Within r2SCAN+rVV10, a surface W atom (bonded to 10 W, and to Cl and Hf of the adsorbate; 0.1 Å above the adsorbate-free surface's top heavy atom; one of 3 alike) beside intact adsorbed HfCl4 on clean W(110) (coverage 0.88 per nm²) is found to have a lower end of the W–W bond-length range of 2.74 Å, a max. W-W bond distance of 3.22 Å, a bond length between surface W and adsorbate Cl of 2.51 Å and a bond length between surface W and adsorbate Hf of 3.23 Å.